A (0001) slab of Nb2LuRb2CsO8 (P-3m1, No. 164) was studied in DFT (r2SCAN), where its surface energy equals 0.37 J/m2.
A (11-21) slab of Co2Re3Ta3B (P-62m, No. 189) was studied in DFT (r2SCAN), where its surface energy equals 3.05 J/m2.
Within DFT (r2SCAN), the (102) surface of Ta3W2SiB2 (I4cm) is found to have a surface energy of 3.24 J/m2.
The (112) surface of Li2ZnBe3B2O8 (P-4) was studied in DFT (r2SCAN), where its surface energy equals 1.28 J/m2.
Within DFT (r2SCAN), a (01-11) slab of Nb2YRb2CsO8 (P-3m1, No. 164) (remark: perhaps lowered by a distortion) is found to have a surface energy of 0.46 J/m2.
Within DFT (r2SCAN), a (001) slab of Ta5N9H2 (C2/m, No. 12) is found to have a surface energy of 0.45 J/m2.
A (11-21) slab of Al3Rh2NiY3 (P-62m, No. 189) (no spin) was studied in DFT-PBEsol, where its surface energy equals 1.46 J/m2.
Within DFT (r2SCAN), the (10-11) surface of Zn2Cr7SbSe2S6 (P-31m) is found to have a surface energy of 0.57 J/m2.
The (211) surface of ZnGa2GeP4 (I-42m) was studied in DFT (r2SCAN), where its surface energy equals 0.98 J/m2.
The (210) surface of Na3CuTa4O12 (P42/nmc) was studied in DFT (r2SCAN), where its surface energy equals 1.37 J/m2.
A (311) slab of zinc-blende GaP (F-43m, No. 216) was studied in DFT (r2SCAN) (remark: may be polar), where its surface energy equals 1.14 J/m2. When GaP (F-43m) is measured, the surface energy is 1.5 J/m² (single crystal, (110) face, indentation bend fracture).
A (114) slab of Pd11MgP2 (P4/mmm, No. 123) was studied in DFT (r2SCAN), where its surface energy equals 1.38 J/m2.
A (0001) slab of SnIn2Pt3 (P6/mmm, No. 191) was studied in DFT (r2SCAN) (remark: perhaps lowered by a distortion), where its surface energy equals 0.83 J/m2.
Within DFT (r2SCAN), a (001) slab of SnInPt4 (Pmc21, No. 26) is found to have a surface energy of 1.18 J/m2.
Within DFT (r2SCAN), a (320) slab of ordered In0.5Al0.5N (Pna21, No. 33) is found to have a surface energy of 1.93 J/m2.
Within DFT-PBEsol, a (0001) slab of Co6WTa (P-6m2, No. 187) (no spin) is found to have a surface energy of 3.19 J/m2.
Within DFT (r2SCAN), a (111) slab of Be2RuNi2Zr (Cmmm, No. 65) (no spin) is found to have a surface energy of 2.57 J/m2.
A (10-10) slab of SiO2 (P61, No. 169) was studied in DFT (r2SCAN), where its surface energy equals 1.68 J/m2. In experiments on SiO2 (quartz, P3121), the surface energy is 1.03 J/m² (single crystal, (10-10) face, fracture surface energy).
Within DFT (r2SCAN), a (102) slab of SnGa2BeP4 (I-42m, No. 121) is found to have a surface energy of 0.98 J/m2.
Within DFT-PBEsol, the (311) surface of ErIr2Pt (P4/mmm) is found to have a surface energy of 2.11 J/m2.
A (201) slab of GaIrTi6 (Pm-3, No. 200) was studied in DFT-PBEsol, where its surface energy equals 2.25 J/m2.
Within DFT-PBEsol, the (113) surface of Mg2Pd5P2 (P4/mmm) is found to have a surface energy of 1.37 J/m2.
Within DFT (r2SCAN), a (010) slab of ordered Mg1.4Zn1.6InNS3 (Pmc21, No. 26) is found to have a surface energy of 0.61 J/m2.
A (30-31) slab of Al3RuNi2Y3 (P-62m, No. 189) (no spin) was studied in DFT (r2SCAN), where its surface energy equals 1.49 J/m2.
The (11-26) surface of ZrTa2B6 (P6/mmm) was studied in DFT (r2SCAN), where its surface energy equals 2.22 J/m2.
A (102) slab of ZrHf3YCa2LiO12 (P41, No. 76) was studied in DFT (r2SCAN), where its surface energy equals 1.50 J/m2.
Within DFT (r2SCAN), a (001) slab of CoTa3B5 (Amm2, No. 38) is found to have a surface energy of 2.76 J/m2.
A (103) slab of Be3Ru4Si (P4/mmm, No. 123) was studied in DFT (r2SCAN), where its surface energy equals 2.69 J/m2.
A (110) slab of Sc3P (Pnma, No. 62) was studied in DFT (r2SCAN), where its surface energy equals 1.47 J/m2.
A (001) slab of ReZrSi (P4/nmm, No. 129) was studied in DFT (r2SCAN), where its surface energy equals 1.53 J/m2.
Within DFT (r2SCAN), a (010) slab of ordered Hg0.25Cd0.5Zn0.25S (Pmn21, No. 31) is found to have a surface energy of 0.34 J/m2.
A (100) slab of Sn7In15Mg9BiN32 (Cm, No. 8) was studied in DFT (r2SCAN), where its surface energy equals 1.34 J/m2.